Simulation summary

* HfNbC2 (space group P4/mmm), 1 + 1 superlattice: DFT (PBEsol) resistivity times mean free path, ρλ (mean over directions) 9.994 10⁻¹⁶ Ω m², resistivity times mean free path, ρλ (in the basal plane) 10.53 10⁻¹⁶ Ω m², resistivity times mean free path, ρλ (along c) 9.067 10⁻¹⁶ Ω m², Poisson's ratio (Hill average) 0.202, longitudinal speed of sound in a polycrystal 7.318 km/s, transverse speed of sound in a polycrystal 4.474 km/s